First-principles data

| crystal | symmetry | functional | result |
|---|---|---|---|
| (0001)-oriented Na₂Mg₃Br₈ surface | R-3m | r2SCAN | specific surface energy 0.21 J/m^2 |
| W₃₁Ru | Fm-3m | r2SCAN | net spin moment 0.03 μB/atom |
| Ba₂Co(PO₄)₂ | P2₁/c | r²SCAN+U | largest site-resolved magnetic moment 2.62 μB; μ0M 0.00 T; ferromagnetic stabilization energy relative to the lowest competing magnetic order -1 meV per magnetic atom |
| Mg2Te3O8 | C2/c | HSE06 | computed band gap Eg 4.78 eV |